{"formula": "substitutional C on the O site plus added H near the a-SiO2/a-InGaZnO4 heterointerface (interface model 2)", "case": "6.6 Å into the amorphous InGaZnO4 from interface 1", "xc": "TASK", "remark": "one site in one model; shallow levels aren't counted; the passivant doesn't stay bonded at the defect; includes a wider rearrangement of the stack; its depth differs with its charge", "stable charge state at the VBM of amorphous InGaZnO4 [e]": 7, "stable defect charge for the Fermi level at the bottom of the conduction band of amorphous InGaZnO4 [e]": -1}